{"compound": "(101) surface of α-cristobalite SiO2 with a single-silanol density of 4.9 nm⁻²", "system": "surface O atom (bonded to Si, and to Mo of the adsorbate; 0.4 Å below the adsorbate-free surface's top heavy atom) beside the adsorbed product of the step O-H* + Mo(NtBu)2(NMe2)2 → O-Mo(NtBu)2(NMe2)* + HNMe2, adsorption density 0.61 nm⁻²", "method": "r2SCAN ΔSCF on r2SCAN+rVV10 geometries", "remark": "its lab check passed, but had no case like this; the product may have lower forms", "O 1s binding energy (referenced to the vacuum level of the adsorbate-free surface, calibrated to one measured line) [eV]": 536.61, "O 1s core-level shift with respect to the substrate line [eV]": -1.36, "O 1s initial-state shift vs. the substrate line [eV]": -0.39, "O 1s final-state shift vs. the substrate line [eV]": -0.97}
{"compound": "hydroxylated monoclinic HfO2(-111) surface (2.3 terminal OH/nm², 2.3 bridging OH/nm²)", "system": "O atom (bonded to C, and to Hf of the surface) of intact adsorbed butanal, adsorption density 0.76 nm⁻²", "method": "PBEsol ΔSCF on r2SCAN+rVV10 geometries", "remark": "its lab check passed, but had no case like this; a bond of the surface opens", "O 1s binding energy (referenced to the vacuum level of the adsorbate-free surface, calibrated to one measured line) [eV]": 535.75, "O 1s core-level shift with respect to the substrate line [eV]": 0.40}
{"compound": "OH-terminated amorphous Al2O3 (7.2 OH nm⁻²)", "system": "O atom (bonded to H and C, and to Al of the surface) of intact adsorbed MeOH, adsorption density 0.90 nm⁻²", "method": "PBEsol ΔSCF on r2SCAN+rVV10 geometries", "remark": "one small patch, and a learned potential made the glass; the surface is metastable, as it has a lower form", "O 1s binding energy (referenced to the vacuum level of the adsorbate-free surface, calibrated to one measured line) [eV]": 539.86, "O 1s core-level shift with respect to the substrate line [eV]": 3.81}
{"compound": "hydroxylated monoclinic ZrO2(-111), with 4.5 bridging OH per nm²", "system": "surface O atom (bonded to 2 H and Zr; donating an H bond to N; 0.7 Å above the adsorbate-free surface's top heavy atom) beside reacted benzotriazole (split into C6H4N3 (on Zr) and H (on O)), coverage 0.75 per nm²", "method": "r2SCAN ΔSCF on r2SCAN+rVV10 geometries", "remark": "its lab check passed, but had no case like this; other products may be lower", "O 1s binding energy (referenced to the vacuum level of the adsorbate-free surface, calibrated to one measured line) [eV]": 537.52, "O 1s core-level shift with respect to the substrate line [eV]": 2.86, "O 1s initial-state shift vs. the substrate line [eV]": 1.06, "O 1s final-state shift vs. the substrate line [eV]": 1.80}
{"compound": "(2×2)-O/Ru(0001) (0.25 ML, hcp hollow)", "system": "surface O atom (bonded to Ru, and to 2 Si of the adsorbate; 1.1 Å above the adsorbate-free surface's top heavy atom) beside reacted Si2H6 (split into 2 × SiH2 (on O and Ru) and 2 × H (on Ru)), adsorption density 0.99 nm⁻²", "method": "r2SCAN ΔSCF on r2SCAN+rVV10 geometries", "remark": "its lab check passed, but had no case like this; other products may be lower", "EB(O 1s) (EF = 0, calibrated to one experimental line) [eV]": 531.13}
{"compound": "amorphous InGaZnO4 with 6.9 OH per nm²", "system": "surface O atom (bonded to H, In and Zn; donating an H bond to O; 0.5 Å below the surface's top heavy atom)", "method": "HSE06 ΔSCF on r2SCAN+rVV10 geometries", "remark": "its lab check passed, but had no case like this; one small patch, and a learned potential made the glass; the surface is metastable, as it has a lower form", "vacuum-referenced O 1s core-level binding energy calibrated against one experimental peak [eV]": 535.84, "O 1s core-level shift with respect to the substrate line [eV]": 1.31}
{"compound": "Mo(110)-(2×1) with 0.5 ML of O in threefold hollow sites", "system": "surface O atom (bonded to 3 Mo, and to Si of the adsorbate; 0.3 Å above the adsorbate-free surface's top heavy atom) beside the adsorbed product of the step SiMe3(NMe2) → SiMe3* + NMe2*, adsorption density 0.89 nm⁻²", "method": "r2SCAN ΔSCF on r2SCAN+rVV10 geometries", "remark": "its lab check passed, but had no case like this; the product may have lower forms", "EB(O 1s) (EF = 0, calibrated to one experimental line) [eV]": 531.36}
{"compound": "clean Ir(111)", "system": "O atom (in C4O4W; bonded to C; O-C 1.18 Å) of reacted W(CO)6 (split into C4O4W (on Ir) and 2 × CO (on Ir)), adsorption density 0.98 nm⁻²", "method": "RPBE ΔSCF on r2SCAN+rVV10 geometries", "remark": "its lab check passed, but had no case like this; other products may be lower", "EB(O 1s) (EF = 0, calibrated to one experimental line) [eV]": 530.74}
{"compound": "bare β-Ga2O3(010)", "system": "surface O atom (bonded to Ga, and to Mo of the adsorbate; 0.4 Å above the adsorbate-free surface's top heavy atom) beside the adsorbed product of the step MoO2Cl2 → MoO2Cl* + Cl*, coverage 0.73 per nm²", "method": "r2SCAN ΔSCF on r2SCAN+rVV10 geometries", "remark": "its lab check passed, but had no case like this; the surface is metastable, as it has a lower form; the product may have lower forms", "O 1s binding energy (referenced to the vacuum level of the adsorbate-free surface, calibrated to one measured line) [eV]": 537.02, "O 1s core-level shift with respect to the substrate line [eV]": 0.68, "O 1s initial-state shift vs. the substrate line [eV]": 1.13, "O 1s final-state shift vs. the substrate line [eV]": -0.45}
{"compound": "clean Rh(111)", "system": "O atom (in C8H10O2Ru; bonded to C; one of 2 alike) of the adsorbed product of the step Ru(dmbd)(CO)3 → Ru(dmbd)(CO)2* + CO* (dmbd = 2,3-dimethylbutadiene), adsorption density 1.01 nm⁻²", "method": "PBEsol ΔSCF on r2SCAN+rVV10 geometries", "remark": "its lab check passed, but had no case like this; the product may have lower forms", "EB(O 1s) (EF = 0, calibrated to one experimental line) [eV]": 530.99}
{"compound": "bare Si(100), with buckled dimers (p(2×2))", "system": "O atom (bonded to N, and to Si of the surface) of intact adsorbed Co(CO)3(NO), coverage 0.85 per nm²", "method": "HSE06 ΔSCF on r2SCAN+rVV10 geometries", "remark": "its lab check passed, but had no case like this; less sure, as electrons probably drifted into a level that the hole pulls down", "O 1s binding energy (referenced to the vacuum level of the adsorbate-free surface, calibrated to one measured line) [eV]": 536.33}
{"compound": "Ru(0001)–amorphous SiO2–Ru(0001) junction with O added at an areal density of 1.1 nm⁻²", "system": "O atom (bonded to 2 Si at 1.66 to 1.67 Å and 1 Ru at 2.44 Å; 2.5 Å into the amorphous SiO2 from the electrode's outer plane) in a stack", "method": "LAK ΔSCF on r2SCAN geometries", "remark": "atoms' shifts narrowly missed their lab check; one small model of the interface; the oxide's binding energies are probably too high", "EB(O 1s) relative to EF, calibrated to one measured peak [eV]": 532.27}
{"compound": "pristine TiN(100)", "system": "O atom (bonded to C and Al, and to Ti of the surface) of intact adsorbed AlMe2(OiPr), adsorption density 0.86 nm⁻²", "method": "PBEsol ΔSCF on r2SCAN+rVV10 geometries", "remark": "its lab check passed, but had no case like this; the hole is probably overscreened in this small cell", "EB(O 1s) (EF = 0, calibrated to one experimental line) [eV]": 532.42}
{"compound": "(010)-oriented monoclinic HfO2 between two (001)-oriented TiN electrodes with O added at an areal density of 7.5 nm⁻²", "system": "O atom (bonded to 3 Hf at 1.99 to 2.23 Å; 2.2 Å from the defect's centre; 3.8 Å into the monoclinic HfO2(010) from the electrode's outer plane) at an O vacancy (1.6 Å into the monoclinic HfO2(010) from the electrode's outer plane) in a stack", "method": "PBEsol ΔSCF on r2SCAN geometries", "remark": "atoms' shifts narrowly missed their lab check; one small model of the interface; a lower structure may be missing; the oxide's binding energies are probably too high", "EB(O 1s) relative to EF, calibrated to one measured peak [eV]": 530.99}
{"compound": "zinc-blende ZnS(110), with one H2S for each top Zn, a third of them split into SH and H", "system": "O atom (in ClMoO2; bonded to Mo; accepting an H bond from S; one of 2 alike) of the adsorbed product of the step S-H* + MoO2Cl2 → S-MoO2Cl* + HCl, adsorption density 0.82 nm⁻²", "method": "r2SCAN ΔSCF on r2SCAN+rVV10 geometries", "remark": "its lab check passed, but had no case like this; the surface is metastable, as it has a lower form; the product may have lower forms; less sure, as electrons probably drifted into a level that the hole pulls down", "O 1s binding energy (referenced to the vacuum level of the adsorbate-free surface, calibrated to one measured line) [eV]": 535.56}